| Crystal | Space group | Case | Method | Remark | Result | measured |
|---|---|---|---|---|---|---|
| amorphous indium-zinc oxide (1:2 In:Zn) | - | O atom (bonded to 1 In and 3 Zn; 3.09 Å from the defect) at an O vacancy (charge 0; the missing O was bonded to 2 In and 2 Zn; nearest metals Zn at 1.5 Å, Zn at 1.6 Å, In at 2.3 Å, In at 2.6 Å and Zn at 2.9 Å) | HSE06 on r²SCAN geometries | such values missed their lab check; a learned potential made the glass | ¹⁷O QCC (C_Q) 1.75 MHz | - |
| isolated slab with 6 metal-atom layers built from bulk ferroelectric Pca21 HfO2 in the (100) orientation | - | c as the polar axis, 1 O removed from each side per 25 Å² cell, 2 Cl added for every O removed | r²SCAN on r²SCAN+rVV10 geometries | not checked against measurements; the bare film is only metastable | total-energy change per oxygen atom of the bare film replaced by 2 Cl, with uptake of HCl and release of H2O (exothermic if negative) -0.804 eV | - |
| MgZnO2 | Pmc21, orthorhombic | Y on the Mg site (Y_Mg), ordered alloy, elemental reference states for all atomic chemical potentials | r²SCAN with HSE06 band edges | not checked against measurements | formation energy with the Fermi level at midgap -2.35 eV; favored charge state for the Fermi level at the gap center 1 e | - |
| amorphous indium-gallium oxide (3:1 In:Ga) | - | O atom (bonded to 4 In at 2.12 to 2.24 Å), defect-free quenched configuration #6 | LAK on r²SCAN geometries | such values missed their lab check; a learned potential made the glass; the sign means little, as η is near 1 | ¹⁷O QCC (C_Q) 1.28 MHz | - |
| Ca-doped wurtzite ZnS with Ca on 8.33% of cation sites | - | zero pressure, one Zn44Ca4S48 SQS | HSE06 on r²SCAN+rVV10 geometries | this method missed its lab check | computed band gap (counting any defect levels) 3.48 eV | - |
| atomic Cl adsorbed on Si-terminated Mo3Si(110) precovered with 8.9 O per nm² | - | 1.35 nm² cell | rev-vdW-DF2 | this method missed its lab check on clean surfaces; the surface itself rearranges; the layer has a lower arrangement that the search missed | ΔE_ads (negative for stable adsorption) -3.59 eV | - |
| cubic yttrium(III) oxide | Ia-3, cubic | F–Zr defect pair (F_O–Zr_Y), minimum-energy configuration at every charge state | r2SCAN | the supercell may bias an open shell's anisotropy; not checked against measurements | minimum dE_f/dε over defect orientations for biaxial tensile strain in the (001) plane, q = +1, EF at the VBM 7 meV/%; (dE_f/dε_∥)_max over orientations, (001) biaxial strain, tension positive, q = +1, EF = E_VBM 32 meV/%; rate of change of the formation energy with uniaxial-stress tensile strain along [110], q = +1, Fermi energy at the valence band edge, lowest value over orientations -15 meV/%; max. dE_f/dε over orientations (uniaxial stress ∥ [110], tensile ε > 0, q = +1, EF = E_VBM) 41 meV/% | - |
| hydrolysis of the In–As bond in the InAs cluster model In(OH)2(H2O)-AsH2 by H2O in aqueous solution | - | neat H₂O, hydrolytic route, 4 added explicit H₂O | ωB97M-V/SMD//B3LYP-D4 | this method missed its lab check; includes the metal's uptake of water; the metal may hold too few waters | ΔG(separated reactants → reactant complex) at 25 °C -7.7 kJ mol⁻¹; free energy ΔG at 25 °C of the first activated complex, for transfer of H, taking the separated reactants as zero 93.6 kJ mol⁻¹; free energy ΔG of the uncleaved intermediate (no group other than water added to the metal) measured from the separate reactants at 25 °C 39.2 kJ mol⁻¹; Gibbs free energy change from the separated reactants to the product complex at 25 °C 38.4 kJ mol⁻¹ | - |
| (2×1)-reconstructed silicon (100) surface with one bromine atom bonded to each dimer atom | - | one impact of a neutral 50 eV Ar atom, incident at 75° from the normal, on a line that passes 1.18 Å from Br 2.1 Å above the top and 0.66 Å from Br 2.1 Å above the top, slab at 0 K | r²SCAN molecular dynamics | one trajectory, not a mean | end-of-run kinetic energy of the non-escaping atoms at t = 229 fs 2.13 eV; final ΔE_pot (t = 229 fs) 1.34 eV; energy lost to the surrounding solid (modeled as damping) by the end of the simulation at 229 fs 0.57 eV | - |
| Co (cobalt metal) | Fm-3m, cubic | (553) surface, non-reconstructed, misoriented from the (111) plane | LDA on rescaled PBEsol geometries | not checked against measurements | surface energy σ 2.98 J/m² | Co (Fm-3m): mean surface energy 2.282 J/m² (high temperature, near melting point) |
| amorphous indium-zinc oxide (2:1 In:Zn) | - | O atom (bonded to 2 In and 1 Zn; 2.61 Å from the defect) at an O vacancy with one H 3.8 Å away (charge -1; as H on metal; the missing O was bonded to 3 In and 1 Zn; the metals nearest to the vacant site are Zn at 1.8 Å, In at 1.8 Å, In at 2.2 Å, Zn at 2.9 Å and In at 3.2 Å) | r2SCAN | not checked against measurements; a learned potential made the glass; it may ionize in a larger cell; metals trap two of the electrons, and in HSE06 such forms are almost never as stable as charge +1; without the cell's charged background, about 0.2 eV higher per unit of positive charge; with the core hole its sign may differ | initial-state oxygen 1s core-electron binding energy minus its mean value in the film without defects -0.25 eV; initial-state O 1s core-level binding energy shift relative to the same atom in the defect-free structure 0.10 eV | - |
| an extra Mg atom in amorphous Na2Si2O5 | - | charge +2, mean over cells | r2SCAN | a learned potential made the glass | atoms-in-molecules charge of Mg in the pre-migration state 1.75 e; total magnetic moment in the initial state of migration 0.0 Bohr magnetons; distance from Mg to its nearest atom at the start of migration 1.90 Å; initial-state strain energy of the glass matrix for migration 4.41 eV | - |
| Co2Si (dicobalt silicide) | Pnma, orthorhombic | randomly placed Co vacancies, 5% of Co sites or 3.1 defects per 100 total sites, initial magnetic moments parallel, no phonons, isotropic average | r²SCAN + Kubo-Greenwood on PBEsol geometries | the extrapolation to zero broadening is over 20% unsure; may be somewhat high, as the method gives the perfect crystal a resistivity too; unreliable and perhaps mostly an artifact, as the method gives even the perfect crystal a sizable resistivity; the host has few or slow carriers, so it may be off severalfold; functionals differ widely on it; any ferromagnetism of this host is weak, and may not be real; this functional tends to overestimate metals' moments | spin-up residual resistivity (spin parallel to the initial moments) 100 micro-ohm cm; spin-resolved residual resistivity for spin opposite to the starting magnetization 270 micro-ohm cm | - |
| reaction Ru(tmm)(CO)3* → Ru(CH2C(CH)CH2)(CO)3* + H* on Al-terminated RuAl(100) precovered with 22.3 Ru per nm² | - | 1.61 nm² cell, tmm: trimethylenemethane | harmonic transition-state theory on RPBE//rev-vdW-DF2 | an adsorbed state may be short-lived; it may split as it lands; the program warned about an electronic state; the search may have missed a lower arrangement of the layer; may be too fast, as any rise to the separated fragments isn't counted | log10 of the forward rate coefficient in s⁻¹ at 200 °C 7.7; log10 of the forward rate coefficient in s⁻¹ at 300 °C 8.7; log10 of the forward rate coefficient in s⁻¹ at 400 °C 9.3 | - |
| Ir(hfac)(CO)2 adsorbed on Ir(211) precovered with 5.5 CH3 per nm² | - | 1.82 nm² cell, hfac: hexafluoroacetylacetonate | optB88-vdW//rev-vdW-DF2 | the same calculation in rev-vdW-DF2 missed its lab check on clean surfaces | ΔE_ads (negative for stable adsorption) -2.71 eV | - |
| (Y, Mo) co-doped monoclinic HfO2 (P21/c) with 6.25% Y and 3.12% Mo on the cation sites | - | zero pressure, one Hf29Y2MoO64 SQS | HSE06 on r²SCAN+rVV10 geometries | not checked against measurements | energy difference from the polar Pca2_1 phase, E − E(Pca2_1) -59.6 meV per formula unit | - |